Calculated properties

The (100) surface of LaNiRhSn2 in P4/nmm (8.8 Å film) was studied in PBEsol, where its surface energy equals 1.23 J/m².